| crystal | system | method | remark | upper limit of log10 k∞ (k∞ in s⁻¹) at 200 °C | upper limit of log10 k∞ (k∞ in s⁻¹) at 300 °C | upper limit of log10 k∞ (k∞ in s⁻¹) at 400 °C |
|---|---|---|---|---|---|---|
| the gas-phase reaction Ir(C5Me5)(chd) → Ir(C5Me5) + chd | chd: 1,3-cyclohexadiene | a collision-limit estimate on CCSD(T)//PBE0-D3(BJ) | not checked against measurements | -29.6 | -20.8 | -14.6 |
| gas-phase reaction Re(CF3)(CO)5 → Re(CO)5 + CF3 | - | a collision-limit estimate on ωB97M(2)//PBE0-D3(BJ) | not checked against measurements | -13.8 | -8.0 | -4.0 |